First-principles data

NbTa₂PO₁₀ (#8)
functional: GGA-PBEsol
mean distance between the phosphorus site and the 5 closest atoms: 1.677 angstrom